First-principles data

- Au3Bi5Sb (space group P31m, No. 157): r2SCAN+D4 elastic shear modulus 14 GPa, Young modulus 39 GPa